Simulation summary

r2SCAN meta-GGA gives orthorhombic Cu1 Hf3 Rh4 (Pmmm, #47) a calculated band-gap energy (incl. SOC) of 0.00 eV.